Computed values

Compound; Space group; System; Theory; Theoretical bandgap [eV]
Y2FeAg; P4/mmm; -; r²SCAN+SOC; 0.00
Sc4Hf2TlIn; P4/mmm; SL with (m, n) = (3, 3); HSE; 0.00
Ta4VWMn2; P4/mmm; SL with (m, n) = (1, 1); r²SCAN; 0.00
Cu3Ag3Al2; Pmm2; 1 + 1 superlattice; OFR2; 0.00
ZrSeHI; -; sheet; HLE17; 2.04
K2ScInO4; P-6m2; SL with (m, n) = (2, 2); r²SCAN; 3.07
CsBiTe2; R3m; -; DD-RSH-CAM; 1.55
ordered Zr0.5Ti0.5SiO4; I-4m2; SL with (m, n) = (1, 1); ωB97X; 9.44
ordered YZn0.5Mg0.5; P4/mmm; -; mBEEF; 0.00
V4MoWMnFe; Pmm2; SL with (m, n) = (1, 1); HISS; 0.00
MnFeW2P4; P-6m2; SL with (m, n) = (2, 2); PBEsol+DMFT; 0.00
NaCuMnTeSe; P3m1; 2 + 2 superlattice; GGA-PBEsol; 0.00